C14H8N2Se in P21
functional: r2SCAN+D4
magnetic moment per atom: 0.00 μB per atom